Simulation summary

AgGaI$_{2}$Br$_{2}$ (P1) by r2SCAN+rVV10 shifted to the HSE06 gap -> refractive index n for 589 nm light polarised at 34° to the c axis 2.04, refractive index at 589 nm for light polarized at 5° to a 2.08, principal refractive index at 589 nm (48° from b) 2.13
NaTbGeO4 (Pnma) by r2SCAN shifted to the HSE06 gap -> refractive index along the a axis at 589 nm 1.76, n (E ∥ b, λ = 589 nm) 1.73, n$_{c}$(589 nm) 1.74
C$_{11}$H$_{17}$Br$_{2}$InN$_{4}$OS (P-1) by r2SCAN+rVV10 shifted to the HSE06 gap -> refractive index at 589 nm for light polarized at 27° to a 1.67, principal refractive index at 589 nm (14° from b) 1.93, refractive index n for 589 nm light polarised at 32° to the c axis 2.53
BaSnO$_{3}$ (R-3) by r2SCAN shifted to the HSE06 gap -> RI at 589 nm (polarization ⊥ c) 1.93, n$_{c}$(589 nm) 1.91 [experiment: BaSnO3 (Pm-3m): refractive index 1.92 (single crystal, at 1800 nm, melt-grown), refractive index 2.35 (single crystal, at 355 nm, melt-grown, ellipsometry)]
KH2PO4 (P21/c) by r2SCAN shifted to the HSE06 gap -> refractive index at 589 nm for light polarized at 7° to a 1.51, refractive index at 589 nm nearly normal to the ab plane 1.53, n (E ∥ b, λ = 589 nm) 1.54 [experiment: KH2PO4 (tetragonal, I-42d): refractive index 1.5095 (at 589 nm, in the basal plane)]
Li$_{8}$CeS$_{6}$ (R-3) by r2SCAN shifted to the HSE06 gap -> RI at 589 nm (polarization ⊥ c) 2.30, n$_{c}$(589 nm) 2.35
BaAg(SO$_{4}$)$_{2}$ (P-1) by r2SCAN shifted to the HSE06 gap -> principal refractive index at 589 nm (48° from b) 1.77, refractive index n for 589 nm light polarised at 31° to the c axis 2.20, refractive index at 589 nm for light polarized at 6° to a 2.80
Li$_{3}$PrPm$_{2}$Te$_{6}$ (C2/m) by r2SCAN+rVV10 shifted to the HSE06 gap -> refractive index n for 589 nm light polarised normal to (001) 3.14, n (E ∥ b, λ = 589 nm) 3.36, refractive index along the a axis at 589 nm 3.36
Pb$_{2}$InPuBr$_{8}$ (P2/m) by r2SCAN+rVV10 shifted to the HSE06 gap -> refractive index n for 589 nm light polarised at 21° to the c axis 2.08, refractive index at 589 nm for light polarized at 20° to a 2.11, n (E ∥ b, λ = 589 nm) 2.14
Cs$_{2}$BaPu$_{3}$O$_{12}$ (P-1) by r2SCAN shifted to the HSE06 gap -> refractive index at 589 nm for light polarized at 26° to a 2.10, principal refractive index at 589 nm (41° from b) 2.23, refractive index n for 589 nm light polarised at 50° to the c axis 2.28
C12H12Br3N2Sb (P-1) by r2SCAN+rVV10 shifted to the HSE06 gap -> refractive index n for 589 nm light polarised at 26° to the c axis 1.88, principal refractive index at 589 nm (37° from b) 1.98, refractive index at 589 nm for light polarized at 47° to a 2.11
ZnHPO4·H2O (P-1) by r2SCAN+rVV10 shifted to the HSE06 gap -> refractive index at 589 nm for light polarized at 54° to a 1.60, refractive index at 589 nm for light polarized at 48° to a 1.61, principal refractive index at 589 nm (38° from b) 1.61
Mn$_{2}$(CO$_{3}$)$_{3}$ (P1) by r2SCAN+U shifted to the HSE06 gap -> refractive index n for 589 nm light polarised at 61° to the c axis 1.78, principal refractive index at 589 nm (22° from b) 1.97, refractive index n for 589 nm light polarised at 37° to the c axis 2.20
Fr2Li2P2S6 (C2/m) by r2SCAN+rVV10 shifted to the HSE06 gap -> refractive index n for 589 nm light polarised at 31° to the c axis 2.01, refractive index at 589 nm for light polarized at 39° to a 2.06, n (E ∥ b, λ = 589 nm) 2.12
RbCa(CO3)F (P-62m) by r2SCAN shifted to the HSE06 gap -> RI at 589 nm (polarization ⊥ c) 1.58, n$_{c}$(589 nm) 1.48
Na$_{3}$InSb$_{2}$ (P2$_{1}$/c) by r2SCAN+rVV10 shifted to the HSE06 gap -> n$_{c}$(589 nm) 3.62, n (E ∥ b, λ = 589 nm) 3.82, RI (589 nm, ⊥ bc plane) 3.90